Cu at the (10-13)[1-210] symmetric tilt grain boundary in hcp Ru, substituting for Ru, 1.5 solute atoms per nm² by r²SCAN + Landauer transport (remark: this method missed its lab check on pure metals' clean boundaries; may not be converged) → specific resistance added to the clean boundary's 0.058 fΩ m², specific resistance 0.377 fΩ m², mean electron reflection probability 39.9 %, Landauer conductance per area 1.060 ×10¹⁵ S/m²
Ti-doped Σ7 (321)[-111] symmetric tilt grain boundary of fcc Cu, on Cu sites, solute coverage 1.05 atoms/nm² by r²SCAN + Landauer transport (remark: this method missed its lab check on pure metals' clean boundaries; may not be converged) → specific resistance added to the clean boundary's 0.127 fΩ m², specific resistance 0.284 fΩ m², mean electron reflection probability 24.5 %, Landauer conductance per area 0.8639 ×10¹⁵ S/m²
interstitial C atom at the boundary between fcc Rh grains meeting on (1 -4 1)/(-11 -4 5), asymmetric Σ27, 35.4°, 129 sites prescreened with a machine-learned potential, this one at rank 67 from the most stable, 1.09 solute atoms per square nanometre by LAK + Landauer transport (remark: the same calculation in r2SCAN missed its lab check on pure metals' clean boundaries) → specific resistance added to the clean boundary's 0.013 fΩ m², specific resistance 0.446 fΩ m², mean electron reflection probability (incident from the (1 -4 1) grain) 51.7 %, mean electron reflection probability (incident from the (-11 -4 5) grain) 51.2 %, Landauer conductance per area 1.155 ×10¹⁵ S/m²
Cu solute at the Σ5 (310)[001] STGB in bcc Mo, on Mo sites, solute coverage 1.27 atoms/nm² by LAK + Landauer transport (remark: the same calculation in r2SCAN missed its lab check on pure metals' clean boundaries; may not be converged) → specific resistance added to the clean boundary's 0.143 fΩ m², specific resistance 0.846 fΩ m², mean electron reflection probability 50.0 %, Landauer conductance per area 0.5910 ×10¹⁵ S/m²
substitutional Mn on the Ni site at the Σ5(310)[001] symmetric tilt grain boundary of CsCl-type NiAl, solute concentration per unit boundary area: 1.29 nm⁻² by LDA + Landauer transport (remark: the same calculation in r2SCAN missed its lab check on pure metals' clean boundaries; what a magnetic solute adds depends strongly on the functional; may not be converged) → specific resistance added to the clean boundary's 0.173 fΩ m², specific resistance 0.722 fΩ m², mean electron reflection probability 42.1 %, Landauer conductance per area 0.5836 ×10¹⁵ S/m²
substitutional Ni on the Ru site at the Σ5(310)[001] symmetric tilt grain boundary of CsCl-type RuAl, solute concentration per unit boundary area: 1.18 nm⁻² by PBEsol + Landauer transport (remark: the same calculation in r2SCAN missed its lab check on pure metals' clean boundaries; the solute hardly binds there; the solute's site lies off the boundary plane; may not be converged) → specific resistance added to the clean boundary's 0.19 fΩ m², specific resistance 2.43 fΩ m², mean electron reflection probability 76.1 %, Landauer conductance per area 0.3131 ×10¹⁵ S/m²